Calculated properties

Crystal; Space group; Case; Method; Calculated energy band gap [eV]
WMoVSe6; Cm; -; r2SCAN meta-GGA; 0.00
Pd5Au; Cmmm; (010) surface, 11.7 Å film; GGA-PBEsol; 0.00